Calculated properties

When Br1 F5 [Cmc21] is calculated with r2SCAN+rVV10, the splitting of the top two valence bands is 0.54 eV.

When Au10 Bi1 La1 [Pmmm] is calculated with DFT-r2SCAN, the shortest Au–Au bond length is 2.74 angstrom, the first-neighbor distance r(Au–Bi) is 3.16 angstrom and the first-neighbor distance r(La–Au) is 3.26 angstrom.

When Bi1 Cd2 O6 Sb1 [R3] is calculated with DFT-r2SCAN, the first-neighbor distance r(Sb–O) is 1.98 angstrom, the first-neighbor distance r(Cd–O) is 2.23 angstrom and the first-neighbor distance r(Bi–O) is 2.26 angstrom.

We ran DFT-r2SCAN on Cr1 Na1 Pa1 S4 [Imma] and found that its first-neighbor distance r(Cr–S) is 2.47 angstrom, its first-neighbor distance r(Pa–S) is 2.67 angstrom and its first-neighbor distance r(Na–S) is 2.68 angstrom.

We ran r2SCAN+rVV10 shifted to the HSE06 gap on anti-Ruddlesden-Popper Ca4Sb2O [I4/mmm] and found that its calculated optical absorption onset relative to Eg is 0.30 eV, its threshold energy for direct absorption of 10 per micrometer is 2.41 eV, its direct optical absorption coefficient α at λ = 589 nm is 4.9 per μm and its ideal solar conversion efficiency of a 0.5 micron thick PV cell without phonon-assisted absorption is 20.8 %.

When Al1 Ni5 Zn4 [P4/mmm] is calculated with DFT-r2SCAN, the ⟨V_Bader⟩(Ni) is 13.2 Å³, the ⟨V_Bader⟩(Zn) is 11.2 Å³ and the ⟨V_Bader⟩(Al) is 5.3 Å³.

When As1 Ga1 O1 V1 [P4/nmm] is calculated with DFT-r2SCAN (remark: metallic, and in good metals electrons carry most of the heat), the bulk modulus divided by modulus of rigidity is 2.82, the vl is 4.71 km/s, the shear sound velocity is 2.31 km/s, the average elastic wave velocity vm is 2.60 km/s, the ΘD is 296 K and the κ_min is 0.76 W m⁻¹ K⁻¹.

We ran DFT-r2SCAN on Na2Sr3PuO6 [C2/m] and found that its first-neighbor distance r(Pu–O) is 2.27 angstrom, its first-neighbor distance r(Sr–O) is 2.46 angstrom and its first-neighbor distance r(Na–O) is 2.54 angstrom.

We ran DFT-r2SCAN on SrGeWO6 [P312] and found that its V/N is 13.4 A^3/atom.

We ran DFT-r2SCAN on As1 Mg1 Na1 O4 [Pnma] and found that its Vzz(Na) is 1.28 ×10²¹ V/m², its asymmetry parameter η of the Na EFG tensor is 0.64, its magnitude of the Na quadrupole coupling constant is 3.23 MHz, its highest pure quadrupole resonance frequency of sodium is 1.72 MHz, its Vzz(Mg) is 1.40 ×10²¹ V/m² and its asymmetry parameter η of the Mg EFG tensor is 0.60.

When Ge6 Ho4 Rh7 [Im-3m] is calculated with DFT-r2SCAN, the V/N is 16.9 A^3/atom.

We ran r2SCAN+rVV10 on C6H15BaO13P3 [P-1] and found that its electron effective mass is 4.90 m0.

We ran r2SCAN shifted to the HSE06 gap on Gd2 O11 Te4 [C2/c] and found that its RI at 589 nm (46° from the c axis) is 2.01, its index of refraction for b-polarized light (589 nm) is 2.15 and its index of refraction at 589 nm along a principal axis tilted 31° from a is 2.26.

When Lu2SnAt2 [R-3m] is calculated with DFT-HSE06, the calculated Eg is 0.36 eV.

We ran r2SCAN with spin–orbit coupling on As1 H1 Mg2 [P21/m] and found that its SOC-induced valence-band spin splitting is 0.00 meV, its α (VB spin splitting) is 0.00 eV Å, its conduction-electron spin splitting is 0.00 meV and its spin-splitting coefficient α for conduction electrons is 0.00 eV Å.

When B1 Pd1 Ta1 [Cmcm] is calculated with DFT-r2SCAN, the shortest B–B bond length is 1.79 angstrom, the first-neighbor distance r(Pd–B) is 2.35 angstrom and the first-neighbor distance r(Ta–B) is 2.41 angstrom.